First-principles data

crystal & symmetry & case & functional & remark & density of states within about 0.4 eV of the Fermi level [states/eV per atom] \\
\hline
Ag6InSn & P4/mmm & neutral Ag vacancy (next to 8 Ag, 2 In and 2 Sn), 32-atom cell & GGA-PBE & doubtful & 0.287 \\
trigonal PtZrSe$_3$Te & P3m1, #156 & neutral Se-site vacancy ($\mathrm{V_{Se}}$) (site 2 of 3), cell size N$_{atoms}$ = 24 & rev-vdW-DF2 & - & 0.305 \\
rhombohedral NbTiC$_2$ & R$\bar{3}$m, #166 & - & LDA & - & 0.324 \\
tetragonal SnInLa$_4$Ge$_4$ & P4/m, #83 & neutral Ge-site vacancy ($\mathrm{V_{Ge}}$), cell size N$_{atoms}$ = 30 & GGA-PBE & - & 0.522 \\